Simulation summary

In4Ga6ScAlN12 (Cm) by DFT (LDA) (remark: doubtful: it includes the strain energy of another functional's geometry) → mixing energy relative to In₂Ga₃AlN₆ and In₂Ga₃ScN₆ in the Pm structure 1.266 meV atom⁻¹